Ba3 N3 O1 P1 [#198]
functional: HSE06
calculated direct band gap: 3.50 eV
calculated band-gap energy (incl. SOC): 3.47 eV

Mo1 O9 Ti1 V4 [#150]
functional: HSE06
maximum atomic magnetic moment μ<sub>max</sub>: 1.80 μB
J<sub>s</sub>: 0.30 T
E(lowest non-FM order) − E(FM): -112 meV per magnetic atom

Cu1 Mg1 Te3 Zn1 [#12], (104)-oriented surface
functional: r2SCAN+rVV10
vacuum work function: 5.23 eV

Ba1 P2 Re2 [#139], face: (0 0 1)
functional: r2SCAN
proportion of the equilibrium crystal habit covered by {001} faces: 31 %

C4 Sr3 Te1 [#12]
functional: r2SCAN, averaged at 300 K, over all directions
average hole effective mass: 0.78 mₑ

Au3 Ca1 Nb5 O30 Ta6 [#146]
functional: HSE06
calculated direct band gap: 2.37 eV
calculated band-gap energy (incl. SOC): 1.81 eV

ordered Zr<sub>0.5</sub>Ti<sub>0.5</sub>O<sub>2</sub> [#15]
functional: r2SCAN+U
formation energy per atom: -3.57 eV per atom
expt.: ZrTiO4 (Pbcn): formation enthalpy -2024.1 kJ/mol (298 K)

Al2 Co1 O6 V1 [#146]
functional: HSE06
calculated direct band gap: 2.93 eV